DFT results

We ran PBEsol on HSE06 geometries on the $\mathrm{Co_{In}}$ defect in bixbyite indium sesquioxide [Ia$\bar{3}$] (charge -1, spin 3/2, on the In site with 6 O at a mean 2.19 Å, about C2 symmetry, nucleus: In with 6 O at 2.15 to 2.24 Å, 3.32 Å from the atom with the most spin, mean of 2 alike) (remark: the sign means little, as η is near 1) and found that its C$_Q$(¹¹⁵In) is -92.9 MHz.